Computed values

Q: What does ωB97M-V with measured sublimation enthalpies and rev-vdW-DF2's formation energy of the solid give for the reaction 7/3 Al(CH3CH(CH2)CH3)3(g) + 1/3 [CuI]3(g) → CuAl2(s) + 1/3 AlI3(g) + 7 CH3C(CH2)CH3(g) + 7/2 H2(g) (remark: this method missed its lab check)?
A: The reaction enthalpy at 298 K is 3.76 eV.

Q: What does rev-vdW-DF2 give for Ni(CH2CHCH2)(CH2CHCH) on Al/Ni-terminated NiAl(110)?
A: The net Bader charge on the adsorbate is -0.76 e, the work function change on adsorption (one adsorbate per 0.94 nm²) is -0.92 eV and the highest harmonic wavenumber of the adsorbate is 3114 cm-1.

Task: estimate the harmonic transition-state theory on RPBE//rev-vdW-DF2 result for CH3OH* → CH3O* + H* on Rh(211).
Answer: log10 of the forward rate constant in s⁻¹ (200 °C) 7.1, log10 of the forward rate constant in s⁻¹ (300 °C) 8.1, log10 of the forward rate constant in s⁻¹ (400 °C) 8.8, log10 of the backward rate constant in s⁻¹ (300 °C, per site at unit coverages) 4.1 and log10 of the reaction probability per collision from the gas (300 °C) -6.4

Q: What does PBE0-D3(BJ) give for gaseous Rh(hfac)(chd) (chd: 1,3-cyclohexadiene, hfac: hexafluoroacetylacetonato)?
A: The Rh-O distance (centre to ligand) is 2.050 Å, the shortest Rh-C distance (centre to ligand) is 2.067 Å, the longest Rh-C distance (centre to ligand) is 2.114 Å, the intrinsic atomic orbital charge on the central Rh is 0.63 e and the Bader charge on the central Rh is 0.68 e.

Q: What does HSE06 give for an O vacancy near the interface of SiO2 on Si0.75Ge0.25(001) at the in-plane lattice constant of Si (0.2 Å into the Si0.75Ge0.25 from interface 2, at a site bonded to 2 Si) (remark: one site in one model; one charge is only metastable; a charge may be bound only by the small cell; this method missed its lab check)?
A: The transition level above valence band of amorphous SiO2 (+1/0) is 3.38 eV and the transition level below conduction band of amorphous SiO2 (+1/0) is 4.09 eV.

Q: What does LAK on r2SCAN geometries give for an O atom (bonded to 1 In and 2 Zn; 3.53 Å from the defect) at an O vacancy (charge +2; the missing O was bonded to 1 In, 1 Ga and 1 Zn; nearest metals In at 2.3 Å, Zn at 2.4 Å, Ga at 2.7 Å, Zn at 2.9 Å and Zn at 3.5 Å) in underdense amorphous InGaZnO4 of density 4.75 g/cm³ (remark: such values missed their lab check; a learned potential made the glass; includes a lasting rearrangement of the glass)?
A: The quadrupole coupling C_Q of ¹⁷O is 3.78 MHz.

Task: estimate the transition-state theory on rev-vdW-DF2//r2SCAN+rVV10 result for the reaction MoOF4 → MoOF3* + F* (opening one of the surface's Si-N bonds) on amorphous Si3N4 with 4.3 NH2 and 4.3 NH per 100 Å² of surface (1.16 nm² cell, gas at 10 Pa) (remark: this method missed its lab check on sticking probabilities; an electron probably moves on adsorption; its edge-sharing tetrahedra may be unusually reactive; one patch of a glass that a learned potential made; the slab has a lower form).
Answer: log10 of the rate constant of the reaction from the adsorbed state in s⁻¹ (250 °C) 6.4

Q: What does HSE06-D3(BJ)//r2SCAN+rVV10 give for the reaction Ge2H6(g) → GeH3* + GeH3* (dissociative adsorption) at the two atoms of one dimer (bare Si and bare Si) on hydrogen-covered Si(001)-(2×1) surface, apart from the reaction site, with one carbon atom in the nearest equivalent top-layer site that has no bond to the reaction site (2.36 nm² cell) (remark: r2SCAN+rVV10 missed its lab check on barriers; a lower path may exist; other bonds change too; the product isn't quite the equation's)?
A: The reverse barrier is 1.52 eV.

Q: What does r2SCAN+rVV10 give for a free-standing (100) slab of tetragonal (P42/nmc) ZrO2 with 8 cation layers (indexed on a 3.6 × 3.6 × 5.2 Å cell, with 3 HF taken up on each face per 37 Å² cell) (remark: not checked against measurements; it may have no barrier to the lower form; sensitive to the arrangement of H; only metastable)?
A: The mean cation Bader charge in cation layer 1 (counted from the face with the higher vacuum level) is 2.71 e, the mean cation Bader charge in cation layer 2 (counted from the face with the higher vacuum level) is 2.71 e, the mean cation Bader charge in cation layer 3 (counted from the face with the higher vacuum level) is 2.69 e, the mean cation Bader charge in cation layer 4 (counted from the face with the higher vacuum level) is 2.69 e, the mean cation Bader charge in cation layer 5 (counted from the face with the higher vacuum level) is 2.68 e and the mean cation Bader charge in cation layer 6 (counted from the face with the higher vacuum level) is 2.68 e.

Q: What does optB88-vdW//rev-vdW-DF2 give for the reaction N2O* → N2* + O* on Ru(0001) precovered with 1.9 (EtCp) per nm² (1.59 nm² cell) (remark: the same calculation in rev-vdW-DF2 missed its lab check on clean surfaces' barriers; the barrier may be too high, as the path starts above the reactants' lowest state; the saddle has no imaginary mode on a rigid slab; the saddle is mainly another motion than the bond's breaking)?
A: The activation barrier from the adsorbed reactant is 0.50 eV, the reverse activation barrier from the separately adsorbed products is 3.14 eV and the energy of the transition state relative to the gas-phase reactant is -1.07 eV.

Q: What does r2SCAN on HSE06 geometries give for the C–H complex (C_Si–H_i) in quartz (SiO2) in P3_221 (charge 0, spin 1/2, about C1 symmetry, nucleus: C with 3 O at 1.33 to 1.38 Å, part of the defect and with the most spin) (remark: this charge is never the stable one)?
A: The net spin on the atom (in its Voronoi cell) is 0.675 electrons.

Q: What does ωB97M-V//r2SCAN+rVV10 give for the ligand transfer F* + SiHCl(CH3)2 → Cl* + SiHF(CH3)2, which hands Cl to a top In atom (originally bonded to 3 O and 3 F) on fluorinated bixbyite In2O3(111) with 3.4 F/nm² (1.78 nm² cell) (remark: r2SCAN+rVV10 missed its lab check on barriers)?
A: The activation barrier (from the adsorbed state) is 0.80 eV, the transition-state energy (relative to the separated reactants) is 0.27 eV, the reverse barrier (from the adsorbed products) is 1.74 eV and the overall barrier (largest rise from any state to a later one, desorption included) is 0.80 eV.

Task: estimate the r2SCAN-D4/SMD//B3LYP-D4 result for OH⁻-induced rupture of the Si–Cl bond of SiH3-Cl in aqueous media (3 further explicit waters, etchant at 1 mol/L, direct path with no adduct) (remark: this method missed its lab check; rough, as its top isn't a saddle).
Answer: Gibbs energy barrier at 25 °C (largest rise from the reactants or any minimum reached first) 32.2 kJ/mol and log10 of the Eyring rate per bond in s⁻¹ (25 °C, 1 mol/L of etchant) 7.2

Task: estimate the PBE0-D3(BJ)//ωB97X-D3(BJ) result for the gas-phase ion-pair formation e⁻ + ZnMe(NEtMe) → ZnMe⁻ + NEtMe⁺ (rearranged) + e⁻ (remark: not checked against measurements).
Answer: thermochemical threshold energy at 0 K 7.37 eV

Q: What does r2SCAN-D4//PBE0-D3(BJ) give for the gas-phase reaction BHI2 → BI + HI (remark: the same calculation in ωB97M-V missed its lab check on main-group barriers; the saddle lies below the separated products)?
A: The activation enthalpy at 298 K (one step) is 345.5 kJ/mol.

Task: estimate the HSE06-D3(BJ)//r2SCAN+rVV10 result for the reaction BH2* → BH* + H* (decomposition of an adsorbed fragment; the group's H moves to a surface Si atom that is three or more bonds from its site, and its B atom bonds to a surface Si atom that is two bonds from its site) at the two atoms of one dimer (Si-BH2 and Si-H) on otherwise clean Si(001)-2×1, strained by −1.5% in its plane (2.29 nm² cell) (remark: not checked against measurements; a state with two lone dangling bonds may have a lower, spin-polarized form; the initial surface has a lower form; the surface rearranged as it relaxed).
Answer: reaction energy -0.73 eV

Q: What does transition-state theory on optB88-vdW//r2SCAN+rVV10 (no better than guessing on published processes) give for the initial uptake of tetrakis(tert-butoxo)hafnium with no inhibitor on bare Cu(111) versus amorphous Al2O3 with 7.2 OH per nm² (precursor at 10 Pa) (remark: r2SCAN+rVV10 missed its lab check on sticking probabilities; first steps on ideal surfaces, not a film's selectivity; one patch of a glass that a learned potential made; the slab has a lower form; this approach missed its lab check on selectivity; uptake on Al2O3 is rough)?
A: The log10 of the uptake rate on Cu(111) over that on Al2O3 (150 °C) is -0.5.

Q: What does LDA give for polar orthorhombic (Pca2_1) HfO2, Y on 6.25% of cation sites, compensating O vacancies on 1.56% of O sites, uncompensated O vacancies on 1.56% of O sites (stress-free, one quasi-random Hf30Y2O62 cell, single domain, axis 1 the long one and 3 along the polarization as counted from fluorite) (remark: not checked against measurements)?
A: The piezoelectric constant e33 is -1.50 C/m², the piezoelectric constant e31 is -0.94 C/m², the piezoelectric constant e32 is -1.25 C/m², the piezoelectric constant e15 is -0.08 C/m² and the piezoelectric constant e24 is 0.74 C/m².

Task: estimate the B3LYP-D4/C-PCM result for aqueous Si-O scission with the H3PO4/H3O⁺ pair as the etchant (SiF3-OSi(OH)3 cluster for SiO2) (3 further explicit waters, etchant at 1 mol/L, its parts already together, associative path) (remark: this method missed its lab check).
Answer: Gibbs energy rise at 25 °C (between the two points that set ωB97M-V's barrier) 42.3 kJ/mol

Task: estimate the r2SCAN+rVV10 result for B-doped layered hexagonal Al0.67Sc0.33N (8.33% of cation sites, layers held flat) (clamped to the wurtzite phase's (0001) plane at +1% biaxial strain, one quasi-random Al28Sc16B4N48 cell).
Answer: effective coordination number of N 3.2 and mean bond length of N 1.840 Å

Task: estimate the r²SCAN result for the 59°-misoriented asymmetric (-9 3 4)/(7 -1 -16) grain boundary in C11b-phase MoSi2 (remark: not checked against measurements).
Answer: grain boundary energy 2.32 J/m²

Task: estimate the ωB97M-V//r2SCAN+rVV10 result for the reaction O-H* + Hf(MeCp)2Me2 → O-Hf(MeCp)Me2* + MeCpH (Hf(MeCp)2Me2 = dimethylbis(methylcyclopentadienyl)hafnium) at a full inhibitor layer of (dimethylamino)trimethylsilane (bound by SiMe3(NMe2) + H* → SiC3H9* + C2H7N; 2.5 per nm²) on amorphous HfO2 with 6.7×10¹⁴ OH/cm² (1.19 nm² cell) (remark: not checked against measurements; from a constrained structure, not a true saddle; one patch of a glass that a learned potential made).
Answer: transition-state energy (relative to the separated reactants) 3.07 eV, activation barrier (from the adsorbed state) 3.96 eV and shift of the transition-state energy by the inhibitor (inhibited less uninhibited surface, each at its best site) 2.98 eV

Q: What does PBEsol give for brittle cleavage along a (0001) sheet of Cd solutes occupying Co lattice sites in Co in P6_3/mmc (4.78 Cd per nm² or 1 per 4 primitive cells of the plane, neutral cell, cut between atomic planes 1.98 Å apart, with Cd on the relaxed surface after cleaving)?
A: The Bader charge of Cd is 0.13 e, the shortest Cd-Co distance is 2.628 Å, the height of Cd above the outermost host atom is 0.93 Å and the magnetic moment of Cd is 0.07 μB.

Q: What does r²SCAN give for wurtzite AlN with Zn on 4.17% of the cation sites and Hf on 4.17% of the cation sites (stress-free, one quasi-random Al44Zn2Hf2N48 cell) (remark: not checked against measurements)?
A: The lattice constant a is 3.135 Å and the lattice constant c is 5.003 Å.

Q: What does LDA give for perovskite (SrTiO3)_8 containing 2 Sr-site La and 2 Ti-site Ga (one quasi-random cell, stress-free, space group Amm2, pseudocubic axes a ≤ b ≤ c) (remark: the same calculation in PBEsol on the r2SCAN+rVV10 structure missed its lab check)?
A: The optical permittivity along a is 5.82, the optical permittivity along b is 5.79 and the optical permittivity along c is 5.79.

Task: estimate the CCSD(T)//ωB97X-D3(BJ) result for the gas-phase DEA reaction CoFCl2 + e⁻ → CoFCl + Cl⁻ (remark: not checked against measurements).
Answer: thermochemical threshold energy at 0 K -1.52 eV

Q: What does r²SCAN give for S-segregated Ir(111)/TiN(001) coincidence interface (one solute atom per 1.02 nm², matched at 16:11 surface cells, rotated by 4.3°, TiN strained by 3.6% and 0.3%) (remark: this method missed its lab check; an idealized interface, with no sites tried inside the TiN)?
A: The Rice-Wang change in the work of separation per solute atom (negative if embrittling) (solute on the Ir fracture surface) is -3.59 eV and the change in the work of separation per area (solute on the Ir fracture surface) is -0.56 J/m².

Task: estimate the rev-vdW-DF2 result for few-layer MoSe2 (8 layers, stacked AbA/BcB/CaC/AbA/BcB/CaC/AbA/BcB) (sites lettered from the bottom, anions in capitals) (remark: not checked against measurements).
Answer: spacing between the facing atomic planes of layers 1 and 2 (from the bottom) 3.151 Å, spacing between the facing atomic planes of layers 2 and 3 (from the bottom) 3.154 Å, spacing between the facing atomic planes of layers 3 and 4 (from the bottom) 3.155 Å, spacing between the facing atomic planes of layers 4 and 5 (from the bottom) 3.155 Å, spacing between the facing atomic planes of layers 5 and 6 (from the bottom) 3.155 Å and spacing between the facing atomic planes of layers 6 and 7 (from the bottom) 3.153 Å

Q: What does r2SCAN+rVV10 give for the reaction Cu(hfac)(PMe3)* → Cu(hfac)(PMe3)(g) at the added Cu atom (originally bonded to 3 Cu) on Cu(111) with one atom added on the surface (1.37 nm² cell) (remark: not checked against measurements; a state may be metastable)?
A: The desorption energy of the etch product is 2.10 eV.

Task: estimate the a collision-limit estimate on ωB97M(2)//PBE0-D3(BJ) with Lindemann falloff result for the gas-phase reaction RuF4 → RuF3 + F (remark: not checked against measurements).
Answer: log10 of an upper bound on the rate constant in s⁻¹ (300 °C, in 100 Pa of N2) -14.9

Q: What does ωB97X-D3(BJ) give for the transition state of the gas-phase reaction Hf(CH3)2Cp2 + cyclo[OSiH2OSiH2OSiH2] → Hf(OSiH2OSiH2OSiH2CH3)(CH3)Cp2 (singlet path; second reactant: a molecular model of a siloxane ring of three Si; surface modeled: silica)?
A: The magnitude of the imaginary frequency is 101 cm-1 and the total Hirshfeld charge on the first reactant's atoms is 0.14 e.

Task: estimate the PBE0-D3(BJ)//ωB97X-D3(BJ) result for gaseous MoMe(CO)⁻ (quintet, anion of: carbonyl(methyl)molybdenum) (remark: the singlet is spin-contaminated, so the true gap may differ much; a ground state's spin is unsure).
Answer: electronic energy of the singlet relative to the quintet 0.35 eV